| Compound | Space group | Method | Average electron effective mass [m_0] |
|---|---|---|---|
| PuLa$_{2}$Rb$_{3}$O$_{6}$ | C2/m | r2SCAN meta-GGA | 0.88 |
| IrNbSe$_{4}$ | Cm | r2SCAN+rVV10 | 0.70 |
| Rb₄LiAg₃F₁₂ | #229 | r2SCAN meta-GGA | 0.76 |
| YbPbCs$_{2}$Cl$_{6}$ | Fm$\bar{3}$m | r2SCAN+rVV10 | 0.56 |
| BaNa$_{2}$SiS$_{4}$ | I$\bar{4}$2m | r2SCAN+rVV10 | 0.49 |
| Cs$_{4}$PoSe | P4/mmm | r2SCAN+rVV10 | 0.33 |
| Cu$_{3}$PSe$_{2}$S$_{2}$ | Pmn2$_{1}$ | r2SCAN meta-GGA | 0.34 |
| BaNaBS$_{3}$ | C2/m | r2SCAN meta-GGA | 1.30 |
| Sr2AgCuF8 | P-1 | r2SCAN meta-GGA | 23.00 |
| CoCsCl$_{3}$ | P6$_{3}$/mmc | r2SCAN+U+rVV10 | 47.00 |
| Nb$_{2}$K$_{4}$O$_{7}$ | C2/m | r2SCAN meta-GGA | 0.65 |
| KTlHgSe2 | Pccm | r2SCAN+rVV10 | 0.78 |
| CuZnP2O7 | P-1 | r2SCAN meta-GGA | 27.00 |
| SnCoF$_{6}$ | R$\bar{3}$ | r2SCAN+U | 0.62 |
| NdPS | Pnma | r2SCAN meta-GGA | 0.33 |
| Sr2CaTeO6 | Fm-3m | r2SCAN meta-GGA | 0.44 |